DFT results

monoclinic Sn5Se4 (P2_1/c) was studied in r2SCAN+rVV10, where its band gap pressure coefficient equals -284 meV/GPa, its computed band-gap deformation potential dE_g/d ln V equals 7.36 eV, its computed aV (lowest direct gap) equals 6.27 eV and its bulk modulus (K) equals 25.9 GPa. Within DFT-r2SCAN, monoclinic W2BiKO8 (C2/c) is found to have a band gap pressure coefficient of -54.6 meV/GPa, a computed band-gap deformation potential dE_g/d ln V of 4.79 eV, a computed aV (lowest direct gap) of 4.36 eV and a bulk modulus (K) of 87.9 GPa. Within DFT-r2SCAN, orthorhombic Bi6Ca4O13 (Amm2) is found to have a band gap pressure coefficient of -17.7 meV/GPa, a computed band-gap deformation potential dE_g/d ln V of 1.11 eV and a bulk modulus (K) of 62.5 GPa. monoclinic Sn3Zn2O8 (C2/m) was studied in DFT-r2SCAN, where its band gap pressure coefficient equals 32.7 meV/GPa, its computed band-gap deformation potential dE_g/d ln V equals -4.21 eV, its computed aV (lowest direct gap) equals -4.21 eV and its bulk modulus (K) equals 129 GPa. Sr2GaSbSe5 (Cmc21) was studied in r2SCAN+rVV10, where its band gap pressure coefficient equals -35.0 meV/GPa, its computed band-gap deformation potential dE_g/d ln V equals 1.57 eV, its computed aV (lowest direct gap) equals 0.32 eV and its bulk modulus (K) equals 44.9 GPa. triclinic BaPF7 (P-1) was studied in DFT-r2SCAN, where its band gap pressure coefficient equals 13.5 meV/GPa, its computed band-gap deformation potential dE_g/d ln V equals -0.40 eV, its computed aV (lowest direct gap) equals -0.40 eV and its bulk modulus (K) equals 29.8 GPa. Within DFT-r2SCAN, monoclinic SrP2O6 (P2_1/c) is found to have a band gap pressure coefficient of 77.3 meV/GPa, a computed band-gap deformation potential dE_g/d ln V of -3.99 eV, a computed aV (lowest direct gap) of -3.99 eV and a bulk modulus (K) of 51.7 GPa. CaScF5 (Immm) was studied in DFT-r2SCAN, where its band gap pressure coefficient equals 52.6 meV/GPa, its computed band-gap deformation potential dE_g/d ln V equals -3.80 eV, its computed aV (lowest direct gap) equals -3.80 eV and its bulk modulus (K) equals 72.2 GPa.